the [MoO₃(HPO₄)]²⁻ anion in water (tetrahedral, singlet, ligand bound by 1 phosphoryl O, protonated at phosphoryl O; ligand, in any protonation state: phosphate) was studied in B3LYP-D4/C-PCM with no outer waters, where its bond length from Mo to the ligand's phosphoryl O equals 1.921 Å and its bond length from Mo to oxo equals 1.735 Å.